L12 FePd3, Ta substitutional on Pd, 1/24 substitution by GGA-PBEsol (remark: doubtful: the average over energy may be far from the value at the Fermi level itself, and can even change the other way) -> density of states within about 0.4 eV of the Fermi energy 0.972 states/eV per atom, spin polarization around the Fermi energy -53.81 %
tetragonal YTi2Al4 (No. 139), neutral vacancy on the Ti sublattice, calculated in a cell of 28 atoms by HSE -> density of states within about 0.4 eV of the Fermi energy 0.619 states/eV per atom
hexagonal Sc4InGaN2 (No. 187), neutral Ga-on-N antisite defect, calculated in a cell of 32 atoms by HSE -> density of states within about 0.4 eV of the Fermi energy 0.401 states/eV per atom
tetragonal Pd4CuAl3 (No. 123) by HSE -> density of states within about 0.4 eV of the Fermi energy 0.247 states/eV per atom
paramelaconite (Cu4O3), C substitutional on O (site 1 of 2), 1/12 substitution by GGA-PBEsol (remark: doubtful: it relaxed to a cell whose proportions differ from the given one's by over 8%) -> density of states within about 0.4 eV of the Fermi energy 0.325 states/eV per atom, spin polarization around the Fermi energy 1.80 %, total magnetization of the cell 2.426 μ_B, max. atomic spin moment ms 0.333 μ_B
monoclinic PtTa2S6 (No. 12) by vdW-DF-cx -> density of states within about 0.4 eV of the Fermi energy 0.131 states/eV per atom
La2AgAl7 (P-4m2) by vdW-DF-cx -> density of states within about 0.4 eV of the Fermi energy 0.375 states/eV per atom
La2AgCu3Al4 (P-4m2), neutral La-on-Al antisite (site 1 of 3), 30-atom cell by r²SCAN -> density of states within about 0.4 eV of the Fermi energy 0.574 states/eV per atom
cubic WRu2Zn (No. 225), neutral Zn-on-W antisite defect, calculated in a cell of 32 atoms by HSE12s -> density of states within about 0.4 eV of the Fermi energy 0.280 states/eV per atom
orthorhombic La5Pd2Al (No. 69), Zn substitutional on Al, 1/4 substitution by HSE12s -> density of states within about 0.4 eV of the Fermi energy 0.965 states/eV per atom
L10 AuCu (No. 123) by HSE -> density of states within about 0.4 eV of the Fermi energy 0.229 states/eV per atom
hexagonal Ta4C2SiGe (No. 187) by MGGAC -> density of states within about 0.4 eV of the Fermi energy 0.319 states/eV per atom
rhombohedral LaZrN2 (No. 166), Mo substitutional on Zr, 1/7 substitution by r²SCAN -> density of states within about 0.4 eV of the Fermi energy 0.278 states/eV per atom
rhombohedral Hf2Ta5C7 (No. 166), W substitutional on Ta (site 1 of 3), 5% W doping by SCAN+rVV10 -> density of states within about 0.4 eV of the Fermi energy 0.268 states/eV per atom
hexagonal Ti6FeGe2 (No. 189), neutral Fe-on-Ge antisite defect, calculated in a cell of 27 atoms by GGA-PBEsol -> density of states within about 0.4 eV of the Fermi energy 1.155 states/eV per atom, spin polarization around the Fermi energy 1.99 %, total magnetization of the cell 1.075 μ_B, max. atomic spin moment ms 1.102 μ_B
hexagonal TaWSe4 (No. 187), neutral vacancy on the Ta sublattice, calculated in a cell of 24 atoms by rev-vdW-DF2 -> density of states within about 0.4 eV of the Fermi energy 0.303 states/eV per atom
tetragonal Cu2SiTe4 (No. 111), Sb substitutional on Cu, 1/8 substitution by r²SCAN -> density of states within about 0.4 eV of the Fermi energy 0.541 states/eV per atom
monoclinic barium iridate (No. 12), Cl substitutional on O (site 1 of 6), 1/18 substitution by GAM -> density of states within about 0.4 eV of the Fermi energy 0.465 states/eV per atom, spin polarization around the Fermi energy -13.83 %, total magnetization of the cell 2.107 μ_B, max. atomic spin moment ms 0.500 μ_B
Zr3Pt5 (P4/mmm) by r2SCAN+SOC -> density of states within about 0.4 eV of the Fermi energy 0.443 states/eV per atom
tetragonal ZrNb2N (No. 129) by r²SCAN -> density of states within about 0.4 eV of the Fermi energy 0.730 states/eV per atom
trigonal TaNb3W2C3 (No. 156), neutral Ta-on-W antisite defect (site 1 of 2), calculated in a cell of 36 atoms by HSE -> density of states within about 0.4 eV of the Fermi energy 0.298 states/eV per atom
ZrFe6Ge6 (P6/mmm), neutral Fe vacancy, 39-atom cell by optPBE-vdW (remark: not the ground state) -> density of states within about 0.4 eV of the Fermi energy 0.901 states/eV per atom, spin polarization around the Fermi energy -33.63 %, total magnetization of the cell 22.98 μ_B, max. atomic spin moment ms 1.700 μ_B
δ-Al3Ni2 (P-3m1), Cr substituting for Ni, 1 in 12 by GGA-PBEsol -> density of states within about 0.4 eV of the Fermi energy 0.345 states/eV per atom, spin polarization around the Fermi energy -3.69 %, total magnetization of the cell 3.004 μ_B, max. atomic spin moment ms 2.422 μ_B
monoclinic Pt11Al5 (No. 10), neutral vacancy on the Pt sublattice (site 5 of 7), calculated in a cell of 32 atoms by HISS -> density of states within about 0.4 eV of the Fermi energy 0.270 states/eV per atom
trigonal Ru7Rh5 (No. 156) by DFT-LDA -> density of states within about 0.4 eV of the Fermi energy 1.039 states/eV per atom
tetragonal ZrNi2Si2 (No. 139), As substitutional on Ni, 1/10 substitution by r²SCAN -> density of states within about 0.4 eV of the Fermi energy 0.426 states/eV per atom
cubic TiMnCo4 (No. 216), Ru substitutional on Co, 1/16 substitution by r²SCAN (remark: doubtful) -> density of states within about 0.4 eV of the Fermi energy 0.860 states/eV per atom, spin polarization around the Fermi energy -52.82 %, total magnetization of the cell 36.73 μ_B, max. atomic spin moment ms 3.806 μ_B
tetragonal CrAu6In (No. 123) by GGA-PBEsol (remark: not the ground state) -> density of states within about 0.4 eV of the Fermi energy 0.422 states/eV per atom, spin polarization around the Fermi energy 4.96 %, max. atomic spin moment ms 3.718 μ_B
Heusler ScCu2Ga by BLYP -> density of states within about 0.4 eV of the Fermi energy 0.359 states/eV per atom
orthorhombic ZrAuInSn (No. 47), neutral vacancy on the In sublattice, calculated in a cell of 32 atoms by HISS -> density of states within about 0.4 eV of the Fermi energy 0.320 states/eV per atom
rhombohedral MgSnIn4S8 (No. 160), Si substitutional on In (4-fold site), 1/8 substitution by MGGAC -> density of states within about 0.4 eV of the Fermi energy 0.137 states/eV per atom
Sn6Ge3Si (Cm) by SCAN+rVV10 -> density of states within about 0.4 eV of the Fermi energy 0.128 states/eV per atom